Formula & Symmetry & Case & Method & Remark & log10 of the vacancy concentration per host atom required to trap 50% of the H at 100 °C & log10 of the vacancy concentration per host atom required to trap 50% of the H at 400 °C & log10 of the vacancy concentration per host atom required to trap 50% of the H at 800 °C \\
\hline
tungsten disilicide & #139 & H at a vacancy trap on the W sublattice & PBEsol on rescaled r2SCAN geometries & not checked against measurements & -9.3 & -5.4 & -3.6 \\